DFT-PBEsol predicts that a (0001)-oriented surface of Ru₂IrO₆ (space group P3̄m1) (8.2 Å film) has a computed band gap of 0.0 eV.
r2SCAN+SOC gives a neutral La vacancy in LaIrRhSnP (space group P4/nmm) (30-atom cell, from the pure elements) a formation energy of 4.7 eV.